When the band of the symmetric Si-C stretch of CH3 bonded to Si (mixed with the symmetric Si-O stretch of O bonded to two Si; one mode per cell) at the reacting site before the step O-SiMe3* + ZnEt2 → O-ZnEt* + SiMe3Et (earlier: SiMe3(NMe2) binds at O-H and loses NMe2 as HNMe2) on α-cristobalite SiO2(101) with a single-silanol density of 4.9 nm⁻² (cell area 1.6 nm²) is calculated with r²SCAN+rVV10 (remark: not checked against measurements; less sure, as it couples to atoms that were held), the infrared intensity I_⊥ (per cell, field perpendicular to the surface plane) is 5.9 km/mol.
We ran r²SCAN+rVV10 on the band of the bend of SiH bonded to two Ge and Si (the lower in wavenumber of 2 such; one mode per cell) at the reacting site after the step SiH2* → SiH* + H* (bridging neighbouring atoms of two dimers in one row (Ge and Ge)) on otherwise bare Si(001)-2×1 (cell area 2.4 nm²) (remark: not checked against measurements; the product may have lower forms) and found that its infrared intensity I_⊥ (per cell, field perpendicular to the surface plane) is 0.0 km/mol.
We ran rev-vdW-DF2 on the band of the symmetric N-H stretch of hydrogen-bonded NH2 bonded to Si (one mode per cell) at the reacting site after the step Ru(dmbd)(CO)3 → Ru(dmbd)(CO)2* + CO (dmbd = 2,3-dimethylbutadiene) on β-Si3N4(0001) covered with NH2 (6.0 nm⁻²) and NH (6.0 nm⁻²) (cell area 1.5 nm²) (remark: not checked against measurements; the product may have lower forms) and found that its infrared intensity I_⊥ (per cell, field perpendicular to the surface plane) is 17 km/mol.
When the band of the Ga-O stretch of O bonded to Al, Ga and In (mixed with the Al-O stretch of O bonded to Al, Ga and In; skeletal bend at In bonded to five O; one mode per cell) at the reacting site after the step O-H* + AlMe3 → O-AlMe2* + CH4 on amorphous InGaZnO4 with 6.9 OH per nm² (1.2 nm² cell) is calculated with r²SCAN+rVV10 (remark: not checked against measurements; one small patch, and a learned potential made the glass; the product may have lower forms), the infrared intensity I_⊥ (per cell, field perpendicular to the surface plane) is 30 km/mol.